Calculated properties

orthorhombic CuGaSeS [I2₁2₁2₁, #24] by ensemble Monte Carlo (on r²SCAN's valleys corrected by HSE06) -> electron v_avg from x = 0 to 50 nm under an applied field of 100 kV/cm 3.19 10⁷ cm/s, electron vd (100 kV/cm) 0.78 10⁷ cm/s
cubic CdZn₃Se₄ (cadmium zinc selenide) [P4̄3m, #215] by ensemble Monte Carlo (on r²SCAN's valleys corrected by HSE06) -> electron v_avg from x = 0 to 50 nm under an applied field of 100 kV/cm 3.50 10⁷ cm/s, electron vd (100 kV/cm) 0.83 10⁷ cm/s
tetragonal Ga₂SbAs [I4̄2d, #122] by ensemble Monte Carlo (on r²SCAN's valleys corrected by HSE06) -> electron v_avg from x = 0 to 50 nm under an applied field of 100 kV/cm 5.65 10⁷ cm/s, electron vd (100 kV/cm) 0.59 10⁷ cm/s
trigonal AlGeSe₃ [P3̄1m, #162] by ensemble Monte Carlo (on r²SCAN's valleys corrected by HSE06) -> electron v_avg from x = 0 to 50 nm under an applied field of 100 kV/cm 2.02 10⁷ cm/s, electron vd (100 kV/cm) 0.95 10⁷ cm/s
tetragonal Ag₂InBS₄ [I4̄, #82] by ensemble Monte Carlo (on r²SCAN's valleys corrected by HSE06) -> electron v_avg from x = 0 to 50 nm under an applied field of 100 kV/cm 2.24 10⁷ cm/s, electron vd (100 kV/cm) 1.35 10⁷ cm/s
orthorhombic AuAlTe₂ (gold aluminum telluride) [Ibam, #72], bands: hse06, direction: fastest, kelvin: 300, field: 100, length: 50, screening: 0.00405 by ensemble Monte Carlo (on r²SCAN's valleys corrected by HSE06, with an input set by hand) (remark: with an input chosen by hand) -> electron v_avg from x = 0 to 50 nm under an applied field of 100 kV/cm 2.29 10⁷ cm/s, MC-simulated electron mobility μn along the applied field 2100 cm²/(V s)
monoclinic Mg₂Cd₂Te₃Se [C2, #5] by ensemble Monte Carlo (on r²SCAN's valleys corrected by HSE06) -> electron v_avg from x = 0 to 50 nm under an applied field of 100 kV/cm 2.61 10⁷ cm/s, electron vd (100 kV/cm) 0.84 10⁷ cm/s
hexagonal NaSrAs (sodium strontium arsenide) [P6̄2m, #189], bands: r2scan, direction: fastest, kelvin: 300, field: 100, length: 50 by Monte Carlo on r²SCAN's valleys -> electron v_avg from x = 0 to 50 nm under an applied field of 100 kV/cm 2.21 10⁷ cm/s, MC-simulated electron mobility μn along the applied field 400 cm²/(V s)
orthorhombic K₂Zn₃SnP₄ (potassium zinc tin phosphide) [C222, #21], bands: hse06, direction: fastest, kelvin: 300, field: 100, length: 50 by ensemble Monte Carlo (on r²SCAN's valleys corrected by HSE06) (remark: with imaginary phonons left out, with couplings borrowed from higher states) -> electron v_avg from x = 0 to 50 nm under an applied field of 100 kV/cm 1.35 10⁷ cm/s, MC-simulated electron mobility μn along the applied field 190 cm²/(V s)
trigonal Li₃LaAs₂ (lithium lanthanum arsenide) [P3̄m1, #164] by ensemble Monte Carlo (on r²SCAN's valleys corrected by HSE06) -> electron v_avg from x = 0 to 50 nm under an applied field of 100 kV/cm 1.27 10⁷ cm/s, electron vd (100 kV/cm) 1.13 10⁷ cm/s
chalcopyrite ZnGeAs₂ by ensemble Monte Carlo (on r²SCAN's valleys corrected by HSE06) -> electron v_avg from x = 0 to 50 nm under an applied field of 100 kV/cm 3.79 10⁷ cm/s, electron vd (100 kV/cm) 0.57 10⁷ cm/s
tetragonal CuMg₂InS₄ (copper magnesium indium sulfide) [I4̄2m, #121] by ensemble Monte Carlo (on r²SCAN's valleys corrected by HSE06) -> electron v_avg from x = 0 to 50 nm under an applied field of 100 kV/cm 1.85 10⁷ cm/s, electron vd (100 kV/cm) 1.67 10⁷ cm/s
chalcopyrite AgGaSe₂, bands: hse06, direction: fastest, kelvin: 300, field: 100, length: 50, mass: 0.14, screening: 0.04 by ensemble Monte Carlo (on r²SCAN's valleys corrected by HSE06, with an input set by hand) (remark: with an input chosen by hand) -> electron v_avg from x = 0 to 50 nm under an applied field of 100 kV/cm 2.87 10⁷ cm/s, MC-simulated electron mobility μn along the applied field 730 cm²/(V s)
CdZn3S4 [P-43m], bands: hse06, direction: fastest, kelvin: 300, field: 100, length: 50, deformation: 1.6 by ensemble Monte Carlo (on r²SCAN's valleys corrected by HSE06, with an input set by hand) (remark: with an input chosen by hand) -> electron v_avg from x = 0 to 50 nm under an applied field of 100 kV/cm 2.11 10⁷ cm/s, MC-simulated electron mobility μn along the applied field 470 cm²/(V s)
tetragonal AgZn₂InS₄ (silver zinc indium sulfide) [I4̄, #82], bands: hse06, direction: fastest, kelvin: 300, field: 100, length: 50 by ensemble Monte Carlo (on r²SCAN's valleys corrected by HSE06) -> electron v_avg from x = 0 to 50 nm under an applied field of 100 kV/cm 2.36 10⁷ cm/s, MC-simulated electron mobility μn along the applied field 570 cm²/(V s)
Ag2ZnSiS4 [Pc], bands: hse06, direction: fastest, kelvin: 300, field: 100, length: 50, mass: 0.25 by ensemble Monte Carlo (on r²SCAN's valleys corrected by HSE06, with an input set by hand) (remark: with an input chosen by hand) -> electron v_avg from x = 0 to 50 nm under an applied field of 100 kV/cm 1.53 10⁷ cm/s, MC-simulated electron mobility μn along the applied field 250 cm²/(V s)
tetragonal KMgAs (potassium magnesium arsenide) [P4/nmm, #129] by ensemble Monte Carlo (on r²SCAN's valleys corrected by HSE06) -> electron v_avg from x = 0 to 50 nm under an applied field of 100 kV/cm 2.27 10⁷ cm/s, electron vd (100 kV/cm) 0.96 10⁷ cm/s
orthorhombic CdAsP [I2₁2₁2₁, #24], bands: hse06, direction: fastest, kelvin: 300, field: 100, length: 50, height: 0.3 by ensemble Monte Carlo (on r²SCAN's valleys corrected by HSE06, with an input set by hand) (remark: with an input chosen by hand) -> electron v_avg from x = 0 to 50 nm under an applied field of 100 kV/cm 1.88 10⁷ cm/s, MC-simulated electron mobility μn along the applied field 610 cm²/(V s)
tetragonal MgCdSe₂ (magnesium cadmium selenide) [P4̄m2, #115] by ensemble Monte Carlo (on r²SCAN's valleys corrected by HSE06) -> electron v_avg from x = 0 to 50 nm under an applied field of 100 kV/cm 2.49 10⁷ cm/s, electron vd (100 kV/cm) 1.27 10⁷ cm/s
Mg2HgCdSe4 [I-4], bands: hse06, direction: fastest, kelvin: 300, field: 100, length: 50 by ensemble Monte Carlo (on r²SCAN's valleys corrected by HSE06) -> electron v_avg from x = 0 to 50 nm under an applied field of 100 kV/cm 2.47 10⁷ cm/s, MC-simulated electron mobility μn along the applied field 400 cm²/(V s)
monoclinic Zn₃TeSe₂ [Cc, #9] by ensemble Monte Carlo (on r²SCAN's valleys corrected by HSE06) -> electron v_avg from x = 0 to 50 nm under an applied field of 100 kV/cm 3.59 10⁷ cm/s, electron vd (100 kV/cm) 0.72 10⁷ cm/s
orthorhombic Rb₂SnAs₂ (rubidium tin arsenide) [Ibam, #72] by ensemble Monte Carlo (on r²SCAN's valleys corrected by HSE06) -> electron v_avg from x = 0 to 50 nm under an applied field of 100 kV/cm 0.49 10⁷ cm/s, electron vd (100 kV/cm) 0.27 10⁷ cm/s
orthorhombic Ag₂GeSeS₂ [Cmc2₁, #36], bands: hse06, direction: fastest, kelvin: 300, field: 100, length: 50, alpha: 1.01 by ensemble Monte Carlo (on r²SCAN's valleys corrected by HSE06, with an input set by hand) (remark: with an input chosen by hand) -> electron v_avg from x = 0 to 50 nm under an applied field of 100 kV/cm 3.50 10⁷ cm/s, MC-simulated electron mobility μn along the applied field 1100 cm²/(V s)
orthorhombic BaMgTe₂ (barium magnesium telluride) [Pnma, #62], bands: hse06, direction: fastest, kelvin: 300, field: 100, length: 50, deformation: 0.5 by ensemble Monte Carlo (on r²SCAN's valleys corrected by HSE06, with an input set by hand) (remark: with an input chosen by hand) -> electron v_avg from x = 0 to 50 nm under an applied field of 100 kV/cm 0.54 10⁷ cm/s, MC-simulated electron mobility μn along the applied field 56 cm²/(V s)
Li2SnN2 [P-3m1] by ensemble Monte Carlo (on r²SCAN's valleys corrected by HSE06) -> electron v_avg from x = 0 to 50 nm under an applied field of 100 kV/cm 1.60 10⁷ cm/s, electron vd (100 kV/cm) 1.71 10⁷ cm/s
tetragonal BaHfN₂ (barium hafnium nitride) [P4/nmm, #129] by ensemble Monte Carlo (on r²SCAN's valleys corrected by HSE06) -> electron v_avg from x = 0 to 50 nm under an applied field of 100 kV/cm 1.14 10⁷ cm/s, electron vd (100 kV/cm) 1.19 10⁷ cm/s
tetragonal MgZnSe₂ (magnesium zinc selenide) [P4̄m2, #115] by ensemble Monte Carlo (on r²SCAN's valleys corrected by HSE06) -> electron v_avg from x = 0 to 50 nm under an applied field of 100 kV/cm 2.46 10⁷ cm/s, electron vd (100 kV/cm) 1.37 10⁷ cm/s
tetragonal Zn₂SiS₄ [I4̄2m, #121] by ensemble Monte Carlo (on r²SCAN's valleys corrected by HSE06) -> electron v_avg from x = 0 to 50 nm under an applied field of 100 kV/cm 1.36 10⁷ cm/s, electron vd (100 kV/cm) 1.41 10⁷ cm/s
Mg2CdZn2Te5 [I-4m2] by ensemble Monte Carlo (on r²SCAN's valleys corrected by HSE06) -> electron v_avg from x = 0 to 50 nm under an applied field of 100 kV/cm 2.96 10⁷ cm/s, electron vd (100 kV/cm) 0.74 10⁷ cm/s
orthorhombic MgZnS₂ (magnesium zinc sulfide) [Pna2₁, #33], bands: hse06, direction: fastest, kelvin: 300, field: 100, length: 50 by ensemble Monte Carlo (on r²SCAN's valleys corrected by HSE06) -> electron v_avg from x = 0 to 50 nm under an applied field of 100 kV/cm 1.61 10⁷ cm/s, MC-simulated electron mobility μn along the applied field 360 cm²/(V s)
defect chalcopyrite ZnIn₂Te₄, bands: hse06, direction: fastest, kelvin: 300, field: 100, length: 50, height: 0.34 by ensemble Monte Carlo (on r²SCAN's valleys corrected by HSE06, with an input set by hand) (remark: with an input chosen by hand) -> electron v_avg from x = 0 to 50 nm under an applied field of 100 kV/cm 2.59 10⁷ cm/s, MC-simulated electron mobility μn along the applied field 1100 cm²/(V s)
wurtzite GaN [P63mc], bands: hse06, direction: fastest, kelvin: 300, field: 100, length: 50 by ensemble Monte Carlo (on r²SCAN's valleys corrected by HSE06) -> electron v_avg from x = 0 to 50 nm under an applied field of 100 kV/cm 2.34 10⁷ cm/s, MC-simulated electron mobility μn along the applied field 2300 cm²/(V s)